Simulation summary

1. B2 RuSi, (001) top surface, current along [100], single crystal with fully diffuse surfaces: r2SCAN + a Boltzmann size-effect model (remark: not checked against measurements; its bulk resistivity comes from a calculation that missed its lab check) 295 K resistivity of a 5 nm-thick film 18.4 μΩ cm, 295 K resistivity of a 10 nm-thick film 12.0 μΩ cm, 295 K resistivity of a 20 nm-thick film 8.28 μΩ cm
2. dissociation of adsorbed H2O into adsorbed OH and H on Ni(111): r2SCAN+rVV10//rev-vdW-DF2 (remark: not checked against measurements) surface reaction energy ΔE, each adsorbate in its own cell -0.73 eV
3. a-InGaZnO4, O atom (bonded to 2 In, 1 Ga and 1 Zn; 3.87 Å from the defect) at an O vacancy holding one H (charge +1; as H on metal; the missing O was bonded to 1 In, 1 Ga and 1 Zn; nearest metals Ga at 1.8 Å, Zn at 2.1 Å, In at 2.4 Å, Zn at 3.0 Å and Ga at 3.5 Å): r2SCAN (remark: not checked against measurements; a learned potential made the glass; includes a lasting rearrangement of the glass; without the cell's charged background, about 0.2 eV higher per unit of positive charge; with the core hole its sign may differ) O 1s binding energy shift in the initial-state approximation, relative to the O mean in the pristine film 0.74 eV, change in the atom's initial-state O 1s binding energy on introducing the defect -0.07 eV
4. amorphous Si3N4, surface groups: 4.3 NH2/nm² + 4.3 NH/nm², reaction CH3O3S* + H2O → MeSO3H + OH* at a full inhibitor layer of methanesulfonic acid (bound by MeSO3H + NH2* → CH3SO3* + NH3; 3.4 per nm²), 1.16 nm² cell, gas at 10 Pa: transition-state theory on rev-vdW-DF2//r2SCAN+rVV10 (remark: r2SCAN+rVV10 missed its lab check on layers' densities and losses; its edge-sharing tetrahedra may be unusually reactive; one patch of a glass that a learned potential made; the slab has a lower form) Arrhenius activation energy of the reaction from the adsorbed state at 250 °C 1.65 eV, log10 of the forward rate constant from the adsorbed state (s⁻¹) at 250 °C -4.2, log10 of the backward rate constant (s⁻¹) at 250 °C -3.1, Arrhenius-form activation energy for release of the gaseous product from the surface at 250 °C 1.04 eV, log10 of the first-order rate constant for desorption of the gaseous product in s⁻¹ at 250 °C 8.1, base-10 logarithm of the reactive sticking coefficient, 250 °C -15.5
5. polar Pca2₁ phase of HfO2 with 6.25 cat.% Al and compensating vacancies on 1.56% of O sites, the Al filling adjacent cation planes perpendicular to b in turn, stress-free, Hf30Al2O63 cell, uniform polarization reversal with the polar and spacer layers swapping roles: HSE06 on r2SCAN+rVV10 geometries (remark: not checked against measurements; may be too low, as this method's own top may lie elsewhere; another path to the same state is lower) ΔEsw (switching barrier) 29.6 meV per formula unit
6. a-TiO2 with a surface OH coverage of 4.1 per nm², reaction C3H9OSi* + H2O → C3H10OSi + OH* at a full inhibitor layer of (dimethylamino)trimethylsilane (bound by SiMe3(NMe2) + H* → SiC3H9* + C2H7N; 3.4 per nm²), 1.46 nm² cell: r2SCAN+rVV10 (remark: one patch of a glass that a learned potential made) H–O separation at the saddle point for the bond that forms 1.13 Å, O–Ti separation at the saddle point for the bond that forms 2.07 Å, dTS(O–H) of the bond cleaved in the reaction 1.27 Å, dTS(O–Ti) of the bond cleaved in the reaction 2.06 Å, lower bound on the magnitude of the imaginary vibrational frequency at the transition state 585 1/cm, ZPE(TS) − ZPE(separated reactants) -0.01 eV
7. hydroxylated monoclinic ZrO2(-111) with 4.5 bridging OH/nm², reaction O-H* + Zr(NEtMe)4 → O-Zr(NEtMe)3* + HNEtMe (first ligand exchange), 1.33 nm² cell: RPBE//r2SCAN+rVV10 (remark: not checked against measurements) adsorption energy before reaction (negative if bound) 1.65 eV, reaction energy after desorption of the gaseous product, relative to the separated reactants -0.16 eV, E_rxn at the most stable site found (separated products vs. separated reactants) -0.60 eV, E_rxn with the gaseous product still adsorbed, relative to the separated reactants 0.67 eV, energy of desorption of the gaseous product -0.83 eV
8. 2H-WSe2 (space group P63/mmc, no. 194), substitutional Ba on the W site (Ba_W): r2SCAN+rVV10 (remark: this charge state isn't settled) barium Bader net charge at a total defect charge of 0 1.13 e, barium Bader net charge at a total defect charge of -2 1.07 e
9. amorphous 5:1:3 indium-gallium-zinc oxide, O atom (bonded to 3 In; 3.22 Å from the defect) at interstitial H (charge -1; as a hydroxyl; nearest metals Ga at 2.4 Å, In at 2.4 Å, In at 2.7 Å, Ga at 2.9 Å and In at 2.9 Å): r2SCAN (remark: such values missed their lab check; a learned potential made the glass; the structure isn't a minimum in HSE06; metals trap two of the electrons, and in HSE06 such forms are almost never as stable as charge +1; includes a lasting rearrangement of the glass) C_Q(¹⁷O) 5.83 MHz, EFG tensor asymmetry 0.22
10. reaction 2 Co(iPr-dad)2(g) + 9 Al(CH3)3(g) + 49/6 H2(g) → Co2Al9(s) + 76/9 CH3CHCH2(g) + 8 HCN(g) + 77/3 CH4(g), iPr-dad: 1,4-diisopropyl-1,4-diazabutadiene: ωB97M(2) with measured sublimation enthalpies and rev-vdW-DF2's formation energy of the solid (remark: the same calculation in ωB97M-V missed its lab check) reaction enthalpy ΔH at T = 298 K -4.81 eV
11. gas-phase dissociative ionization e⁻ + ZrCpF3 → ZrCpF2 + F⁺ + 2 e⁻: PBE0-D3(BJ)//ωB97X-D3(BJ) (remark: not checked against measurements) minimum energy thermochemically required for the reaction at 0 K 23.72 eV
12. GaAs (space group F-43m, no. 216), intrinsic stacking fault (ISF) on (111), under 3% tensile strain along the plane's normal, counting the work against that constant stress, repeated every 47 Å: r2SCAN (remark: not checked against measurements; a shift away from the gap comes only from the repetition) calculated bandgap narrowing 0.010 eV, ΔEv relative to the perfect crystal 0.018 eV, conduction band offset relative to the perfect crystal (positive upward) 0.008 eV
13. perovskite SrTiO3 with 1 Ba for Sr in 4 formula units, stress-free, space group Pm, pseudocubic axes a ≤ b ≤ c: PBEsol (remark: the same calculation in PBEsol on the r2SCAN+rVV10 structure missed its lab check; a lower form of the perovskite cell exists) ion-clamped dielectric constant in the a direction 6.25, optical dielectric constant along the b axis 6.10, high-frequency relative permittivity parallel to the c axis 6.10
14. Ir (space group Fm-3m, no. 225), freestanding (100) thin film (t = 0.77 nm), 4 atomic layers, with 6.7 H atoms/nm² adsorbed in an ordered layer on the top face: PBEsol on rescaled r2SCAN geometries DOS at EF per conductor atom 1.25 states/(eV atom)
15. amorphous 2:2:1 indium-gallium-zinc oxide, Ga atom (bonded to 4 O; 2.57 Å from the defect) at interstitial H (charge +1; as a hydroxyl; nearest metals Ga at 2.3 Å, Ga at 2.5 Å, Ga at 2.6 Å, In at 2.7 Å and In at 3.5 Å): HSE06 on r2SCAN geometries (remark: such values missed their lab check; a learned potential made the glass; includes a lasting rearrangement of the glass) ⁷¹Ga quadrupolar coupling constant C_Q 18.6 MHz
16. the gas-phase ligand exchange SiH(CH3)3 + Si2H6 → SiH2(CH3)2 + CH3SiH2SiH3: transition-state theory with Eckart tunneling on ωB97M-V//ωB97X-D3(BJ) (remark: not checked against measurements) log10 of the reaction efficiency k/k_coll at 100 °C in the high-pressure limit -46.3, log10 of the reaction efficiency k/k_coll at 200 °C in the high-pressure limit -37.7, log10 of the reaction efficiency k/k_coll at 300 °C in the high-pressure limit -32.1, log10 of the reaction efficiency k/k_coll at 400 °C in the high-pressure limit -28.2